{"compound": "tetragonal Ag4Cu2Ga", "space_group": "No. 139", "method": "PET-OMat-S (machine-learned potential)", "lowest optical phonon frequency at Γ (imaginary shown as negative) [cm^-1]": -50.26}
{"compound": "Al2SbAs", "space_group": "P4/mmm", "system": "-1.2% uniaxial strain along [110]", "method": "r²SCAN", "remark": "doubtful", "lowest optical phonon frequency at Γ (imaginary shown as negative) [cm^-1]": -78.71}
{"compound": "CaF2", "space_group": "Fm-3m", "system": "+3.38% shear strain between [110] and [001]", "method": "HSE06", "lowest optical phonon frequency at Γ (imaginary shown as negative) [cm^-1]": 233.0}
{"compound": "monoclinic ordered Zn0.5Cd0.5SnPAs", "space_group": "No. 5", "system": "+2% uniaxial strain along [001]", "method": "PET-MAD-S 1.6 (machine-learned potential)", "lowest optical phonon frequency at Γ (imaginary shown as negative) [cm^-1]": 64.69}
{"compound": "rhombohedral B2Mo", "system": "at 5 GPa", "method": "r²SCAN", "lowest optical phonon frequency at Γ (imaginary shown as negative) [cm^-1]": 196.8}
{"compound": "tetragonal At2Cl2Cs2Pb", "space_group": "No. 139", "system": "at 1.5 GPa", "method": "PET-MAD-S 1.6 (machine-learned potential)", "lowest optical phonon frequency at Γ (imaginary shown as negative) [cm^-1]": 20.47}
{"compound": "monoclinic NPY10", "space_group": "No. 10", "method": "r²SCAN", "lowest optical phonon frequency at Γ (imaginary shown as negative) [cm^-1]": 31.20}
{"compound": "B4PAs2Sb", "space_group": "R3m", "method": "PBEsol", "lowest optical phonon frequency at Γ (imaginary shown as negative) [cm^-1]": 89.72}